compound & system & theory & remark & result \\
\hline
antipolar Pbca phase of Hf$_{0.5}$Zr$_{0.5}$O$_2$ & clamped to the polar phase's (101) plane at -1% biaxial strain, in its own lowest orientation, one quasi-random Hf16Zr16O64 cell & LDA & not checked against measurements & shortest lattice parameter of the pseudocubic cell 4.947 Å; intermediate pseudocubic lattice parameter 5.005 Å; longest pseudocubic lattice parameter 5.186 Å \\
W(CO)6 adsorbed on 4H-SiC(0001), with one H on each top Si atom & coverage 1.02 per nm², intact & HSE06-D3//r2SCAN+rVV10 & not checked against measurements & E$_{ad}$ (negative values indicate attraction to the surface) -0.45 eV \\
amorphous indium-gallium oxide (1:2 In:Ga) & O atom (neighbours Ga at 1.86 Å (which has 4 O), Ga at 1.89 Å (5 O), In at 2.13 Å (4 O); 3.47 Å from the defect) at interstitial H (charge -1; as H on metal; nearest metals Ga at 1.6 Å, In at 1.9 Å, Ga at 2.9 Å, Ga at 3.3 Å and In at 3.6 Å) & r²SCAN & such values missed their lab check; a learned potential made the glass; usually not the lowest form at this charge & ¹⁷O C_Q 6.35 MHz; quadrupole asymmetry parameter η 0.14 \\
AlN (wurtzite), Zn content 12.5% and Ge content 12.5% of cation sites & stress-free, one quasi-random Al36Zn6Ge6N48 cell, uniform polarization reversal through the layered hexagonal structure & LDA & not checked against measurements & polarization switching barrier 266.4 meV per formula unit; energy difference between the reversed and initial states at fixed dopant positions -3.4 meV per formula unit; spontaneous polarisation along c, taken as half the switched charge 137.3 μC cm⁻² \\
amorphous gallium-zinc oxide (2:1 Ga:Zn) & Ga atom (bonded to 4 O; 3.25 Å from the defect) at an O vacancy with two H 3.4 and 5.8 Å away (charge +2; as one H on metal and a hydroxyl; the missing O was bonded to 2 Ga and 1 Zn; the metals nearest to the vacant site are Ga at 1.7 Å, Ga at 2.0 Å, Zn at 2.2 Å, Ga at 3.3 Å and Zn at 3.4 Å) & r²SCAN & such values missed their lab check; a learned potential made the glass; includes a lasting rearrangement of the glass & ⁷¹Ga NMR quadrupolar coupling parameter C_Q 4.8 MHz; quadrupole asymmetry parameter η 0.31 \\
Si•(Si₂Ge) dangling bond near the SiO$_2$/Si$_{0.5}$Ge$_{0.5}$(001) interface with the Si$_{0.5}$Ge$_{0.5}$ held to the Si in-plane lattice & 0.8 Å into the Si0.5Ge0.5 from interface 2, total charge +1, reaction: Si-H + H on an anion → bare Si + H2 & HSE06 & one path at one site in one model; the H2 is bound to the site; this method missed its lab check & reverse barrier 0.27 eV \\
clean (110) facet of InAs & etch step *AsH + HF(g) → F (on 1 In) + *AsH-H (HF splitting its H-F bond; once the site has reacted with 1 HF), 1.57 nm² cell & r2SCAN+rVV10 & its k-points omit Γ, so the gap may be too wide & calculated electronic gap of the starting thin slab model, counting surface states 1.72 eV \\
cleavage of the Zr–O bond by aqueous F⁻ in the Zr(OH)$_3$-OZr(OH)$_3$ cluster model of ZrO$_2$ & no further explicit waters, etchant at 1 mol/L, a path on which the metal first binds the new group & PBE0-D3(BJ)/SMD//B3LYP-D4 & this method missed its lab check; the change with temperature is unreliable; the metal has fewer neighbors than in many solids, so may react far more easily than its film; the metal may hold too few waters; with so few waters the barrier may be far off; ωB97M-V's barriers on metals are below measured ones; forms with a further bridge, which can be much lower, were left out & per-bond log10 TST rate (rate in s⁻¹) for 1 M etchant at T = 80 °C -0.1 \\